{"formula": "clean (110) surface of tungsten", "case": "surface W atom (bonded to H and 10 W, and to S of the adsorbate; 0.1 Å above the adsorbate-free surface's top heavy atom) beside reacted MeSH (split into CH3S (on W) and H (on W)), coverage 0.88 per nm²", "xc": "PBEsol ΔSCF on r2SCAN+rVV10 geometries", "remark": "its lab check passed, but had no case like this; other products may be lower", "binding energy of the W 4f7/2 photoemission line (zero at the Fermi level, calibrated using one measured line) [eV]": 31.33, "ΔBE(W 4f7/2) vs. the substrate peak [eV]": -0.06}